HgBa2CoO4 (space group P4/mmm) was studied in DFT (PBEsol), where its lattice constant a equals 3.759 Å, its lattice constant c equals 9.914 Å, its density equals 7.089 g/cm³, its mean distance to the nearest neighbour equals 2.149 Å and its mean distance from Co to its 4 nearest neighbours equals 1.880 Å. Within SCAN, PbSnTe2 (110) (space group P4/mmm) (9.6-Å-thick slab) (remark: doubtful: it includes the strain energy of another functional's geometry) is found to have a surface energy of 0.25 J/m². Within DFT-LDA, RuNbO4 (space group Cmmm) is found to have a density of states within about 0.4 eV of the Fermi level of 0.657 states/eV per atom. A Sb(Se) center (next to 3 Zr) in ZrMoSe2Te2 (space group P3m1) (doped with 25% antimony) was studied in rev-vdW-DF2, where its density of states within about 0.4 eV of the Fermi level equals 0.476 states/eV per atom. ordered Si1.5Ge0.5C (space group I-4m2) was studied in DFT (PBE) (remark: without LO-TO splitting), where its top optical phonon equals 717 cm⁻¹. pyrite-type OsS2 was studied in PW91 (remark: doubtful: the average over energy may be far from the value at the Fermi level itself, and can even change the other way), where its density of states within about 0.4 eV of the Fermi level equals 0.050 states/eV per atom. A neutral V(Cu) center in LaCuOTe (space group P4/nmm) (32-atom cell, chemical potentials of the pure elements) was studied in DFT (PBE), where its defect formation energy equals -0.09 eV. layered LiRhO2 was studied in DFT (PBE), where its static permittivity equals 32.2. A slab cut parallel to the (110) plane of CoFe (thickness ≈ 10 Å, Al substituted for the outermost Fe) was studied in DFT (PBEsol), where its density of states within about 0.2 eV of the Fermi level equals 0.579 states/eV per atom, its spin polarisation near the Fermi level equals -27.51 % and its largest spin moment on one atom equals 2.733 μB. TaTi (space group Pm-3m) was studied in DFT (PBE), where its volume equals 17.5 Å³ per atom. Within PBE+D2, Sc3InGa2N6 (space group Cm) is found to have a calculated widest gap near the Fermi level of 1.321 eV and a calculated gap between filled and empty levels of 1.321 eV. C49 ZrSi2 was studied in rSCAN, where its density of states within about 0.4 eV of the Fermi level equals 0.229 states/eV per atom. Within DFT (PBE), a S(Te) center (next to 2 Hf and 1 Te) in a sheet of HfTe5 (doped with 10% sulfur) (remark: doubtful: the k-mesh, or the interpolation on it, may be too coarse) is found to have a work function of 4.43 eV. Within DFT (PBEsol), MnSe (space group P6_3/mmc) (remark: not the ground state) is found to have a density of states within about 0.2 eV of the Fermi level of 0.747 states/eV per atom, a mean Fermi velocity of 3.901 10⁵ m/s, a spin polarisation near the Fermi level of -4.83 % and a largest spin moment on one atom of 3.653 μB. Ta substituting for Sc in rock-salt ScN (space group Fm-3m) (1 in 16) was studied in PBE+rVV10L (remark: doubtful: it includes the strain energy of another functional's geometry), where its substitution energy equals 0.47 eV. Within DFT (PBE), a 2D sheet of ordered Mo0.75W0.25S2 is found to have an electron affinity of 4.23 eV. ordered In0.5Ga0.5Se (space group Pm) was studied in PBE+D3(BJ), where its volume equals 26.8 Å³ per atom. Within DFT-LDA, SnPb3Se2Te2 (space group I4/mmm) is found to have an energy of formation of -0.39 eV per atom. A Na(Hf) center in HfTiBN (space group R3m) (on 1 of 7 sublattice sites) was studied in DFT (PBE), where its lattice constant a equals 3.162 Å, its lattice constant c equals 16.26 Å, its mean distance from the doped site to its 6 nearest neighbours equals 2.374 Å and its change in volume per atom equals 0.347 %. Within PET-OMat-S (machine-learned potential), a neutral H(i) center in ordered AlP0.25As0.75 (space group Amm2) (32-atom cell, chemical potentials of the pure elements) is found to have a defect formation energy of 1.35 eV. ordered PbS0.25Se0.75 (110) (space group P4/mmm) (6.0-Å-thick slab) was studied in r2SCAN+rVV10, where its calculated band gap equals 1.64 eV. The (110) surface of zinc-blende CdTe (space group F-43m) (6.9 Å film) was studied in CHGNet 0.3.0 (machine-learned potential), where its surface energy equals 0.07 J/m². Al substituting for Si (site 1 of 2) in Ge3Si (space group P3m1) (1 in 8) was studied in DFT (PBE), where its lattice constant a equals 4.017 Å, its lattice constant c equals 13.22 Å, its mean distance from the doped site to its 4 nearest neighbours equals 2.469 Å and its change in volume per atom equals 0.679 %. Within PBE+D3, a Ge(As) center in ordered AlP0.5As0.5 (space group R3m) (on 1 of 7 sublattice sites) (remark: doubtful: it includes the strain energy of another functional's geometry) is found to have a substitution energy of 2.03 eV.